First-principles data

compound	case	theory	remark	result
an isolated pair of neutral F and Pt atoms	lowest electronic state found, head-on collision, by centre-of-mass energy	scalar-relativistic CCSD(T)	not checked against measurements	turning-point distance for a collision energy of 1000 eV 0.507 Å; turning-point distance for a collision energy of 3000 eV 0.3453 Å
Be–Xe pair (neutral atoms, isolated)	lowest state found, impact parameter b = 0, vs. Ecm	scalar-relativistic Hartree-Fock	not checked against measurements	turning-point distance for a collision energy of 1 eV 2.621 Å; turning-point distance for a collision energy of 3 eV 2.026 Å; turning-point distance for a collision energy of 10 eV 1.550 Å; turning-point distance for a collision energy of 30 eV 1.218 Å; turning-point distance for a collision energy of 100 eV 0.864 Å; turning-point distance for a collision energy of 300 eV 0.607 Å
Y–Ba pair (neutral atoms, isolated)	lowest state found, impact parameter b = 0, vs. Ecm	scalar-relativistic r2SCAN	not checked against measurements	turning-point distance for a collision energy of 1 eV 2.349 Å; turning-point distance for a collision energy of 3 eV 2.161 Å; turning-point distance for a collision energy of 10 eV 1.888 Å; turning-point distance for a collision energy of 30 eV 1.604 Å; turning-point distance for a collision energy of 100 eV 1.273 Å; turning-point distance for a collision energy of 300 eV 0.976 Å
Te–Hg pair (neutral atoms, isolated)	lowest state found, impact parameter b = 0, vs. Ecm	scalar-relativistic PBE0	not checked against measurements	turning-point distance for a collision energy of 1000 eV 0.776 Å; turning-point distance for a collision energy of 3000 eV 0.570 Å
S–Sn pair (neutral atoms, isolated)	lowest state found, impact parameter b = 0, vs. Ecm	scalar-relativistic Hartree-Fock	not checked against measurements	turning-point distance for a collision energy of 1000 eV 0.573 Å; turning-point distance for a collision energy of 3000 eV 0.3867 Å
V–Xe pair (neutral atoms, isolated)	lowest state found, impact parameter b = 0, vs. Ecm	scalar-relativistic MP2	not checked against measurements	turning-point distance for a collision energy of 1000 eV 0.617 Å; turning-point distance for a collision energy of 3000 eV 0.4358 Å
Ta–Au pair (neutral atoms, isolated)	lowest state found, impact parameter b = 0, vs. Ecm	scalar-relativistic LDA	not checked against measurements	turning-point distance for a collision energy of 1000 eV 0.769 Å; turning-point distance for a collision energy of 3000 eV 0.584 Å
an isolated pair of neutral Co and Br atoms	lowest electronic state found, head-on collision, by centre-of-mass energy	scalar-relativistic Hartree-Fock	not checked against measurements	turning-point distance for a collision energy of 1000 eV 0.571 Å; turning-point distance for a collision energy of 3000 eV 0.3962 Å
an isolated pair of neutral Mo and Pd atoms	lowest electronic state found, head-on collision, by centre-of-mass energy	scalar-relativistic CCSD(T)	not checked against measurements; less sure, as one determinant describes the pair poorly	turning-point distance for a collision energy of 1 eV 1.886 Å; turning-point distance for a collision energy of 3 eV 1.788 Å
Tc–Ag pair (neutral atoms, isolated)	lowest state found, impact parameter b = 0, vs. Ecm	scalar-relativistic ωB97M-V	not checked against measurements	turning-point distance for a collision energy of 1000 eV 0.695 Å; turning-point distance for a collision energy of 3000 eV 0.4947 Å
an isolated pair of neutral Cl and Sn atoms	lowest electronic state found, head-on collision, by centre-of-mass energy	scalar-relativistic r2SCAN	not checked against measurements	turning-point distance for a collision energy of 1000 eV 0.582 Å; turning-point distance for a collision energy of 3000 eV 0.3927 Å
an isolated pair of neutral Cl and Zr atoms	lowest electronic state found, head-on collision, by centre-of-mass energy	scalar-relativistic CCSD(T)	not checked against measurements; less sure, as one determinant describes the pair poorly	turning-point distance for a collision energy of 1 eV 1.738 Å; turning-point distance for a collision energy of 3 eV 1.678 Å
Na–Br pair (neutral atoms, isolated)	lowest state found, impact parameter b = 0, vs. Ecm	scalar-relativistic CCSD(T)	not checked against measurements	turning-point distance for a collision energy of 1 eV 1.754 Å; turning-point distance for a collision energy of 3 eV 1.668 Å; turning-point distance for a collision energy of 10 eV 1.476 Å; turning-point distance for a collision energy of 30 eV 1.201 Å; turning-point distance for a collision energy of 100 eV 0.902 Å; turning-point distance for a collision energy of 300 eV 0.682 Å
Ar–W pair (neutral atoms, isolated)	lowest state found, impact parameter b = 0, vs. Ecm	scalar-relativistic Hartree-Fock	not checked against measurements	turning-point distance for a collision energy of 300 eV 0.841 Å; turning-point distance for a collision energy of 1000 eV 0.599 Å; turning-point distance for a collision energy of 3000 eV 0.4241 Å
Xe–Ba pair (neutral atoms, isolated)	lowest state found, impact parameter b = 0, vs. Ecm	scalar-relativistic r2SCAN	not checked against measurements	turning-point distance for a collision energy of 1 eV 2.865 Å; turning-point distance for a collision energy of 3 eV 2.515 Å; turning-point distance for a collision energy of 10 eV 2.132 Å; turning-point distance for a collision energy of 30 eV 1.779 Å; turning-point distance for a collision energy of 100 eV 1.382 Å; turning-point distance for a collision energy of 300 eV 1.046 Å
N–Tc pair (neutral atoms, isolated)	lowest state found, impact parameter b = 0, vs. Ecm	scalar-relativistic ωB97M-V	not checked against measurements	turning-point distance for a collision energy of 1000 eV 0.421 Å; turning-point distance for a collision energy of 3000 eV 0.2737 Å
P–La pair (neutral atoms, isolated)	lowest state found, impact parameter b = 0, vs. Ecm	scalar-relativistic CCSD(T)	not checked against measurements; less sure, as one determinant describes the pair poorly	turning-point distance for a collision energy of 3 eV 1.789 Å; turning-point distance for a collision energy of 10 eV 1.629 Å
B–As pair (neutral atoms, isolated)	lowest state found, impact parameter b = 0, vs. Ecm	scalar-relativistic LDA	not checked against measurements	turning-point distance for a collision energy of 1000 eV 0.3449 Å; turning-point distance for a collision energy of 3000 eV 0.208 Å
an isolated pair of neutral P and Cd atoms	lowest electronic state found, head-on collision, by centre-of-mass energy	scalar-relativistic r2SCAN	not checked against measurements	turning-point distance for a collision energy of 1 eV 1.998 Å; turning-point distance for a collision energy of 3 eV 1.817 Å; turning-point distance for a collision energy of 10 eV 1.566 Å; turning-point distance for a collision energy of 30 eV 1.302 Å; turning-point distance for a collision energy of 100 eV 1.020 Å; turning-point distance for a collision energy of 300 eV 0.793 Å
Li–B pair (neutral atoms, isolated)	lowest state found, impact parameter b = 0, vs. Ecm	scalar-relativistic CCSD(T)	not checked against measurements	turning-point distance for a collision energy of 1000 eV 0.1211 Å; turning-point distance for a collision energy of 3000 eV 0.0539 Å
an isolated pair of neutral Cu and Ru atoms	lowest electronic state found, head-on collision, by centre-of-mass energy	scalar-relativistic PBE0	not checked against measurements	turning-point distance for a collision energy of 1000 eV 0.607 Å; turning-point distance for a collision energy of 3000 eV 0.4336 Å
In–Pt pair (neutral atoms, isolated)	lowest state found, impact parameter b = 0, vs. Ecm	scalar-relativistic PBE0	not checked against measurements	turning-point distance for a collision energy of 1000 eV 0.753 Å; turning-point distance for a collision energy of 3000 eV 0.555 Å
an isolated pair of neutral Ar and I atoms	lowest electronic state found, head-on collision, by centre-of-mass energy	scalar-relativistic r2SCAN	not checked against measurements	turning-point distance for a collision energy of 1 eV 2.483 Å; turning-point distance for a collision energy of 3 eV 2.180 Å; turning-point distance for a collision energy of 10 eV 1.822 Å; turning-point distance for a collision energy of 30 eV 1.491 Å; turning-point distance for a collision energy of 100 eV 1.161 Å; turning-point distance for a collision energy of 300 eV 0.862 Å
an isolated pair of neutral F and Al atoms	lowest electronic state found, head-on collision, by centre-of-mass energy	scalar-relativistic r2SCAN	not checked against measurements	turning-point distance for a collision energy of 1 eV 1.195 Å; turning-point distance for a collision energy of 3 eV 1.162 Å; turning-point distance for a collision energy of 10 eV 1.079 Å; turning-point distance for a collision energy of 30 eV 0.948 Å; turning-point distance for a collision energy of 100 eV 0.745 Å; turning-point distance for a collision energy of 300 eV 0.505 Å